Calculated properties

crystal, symmetry, method, result
SrCa2LaRh, "P4/mmm, #123", PBEsol, bulk modulus 31 GPa
RuMnTe4, P2/m, rVV10, bulk modulus 44 GPa
Zr2TiNbGe2, "P-4m2, #115", HSE06, volume 18.2 Å³ per atom
NbW5V2, "I4/mmm, #139", r²SCAN, resistivity at 300 K 4.6 μΩ cm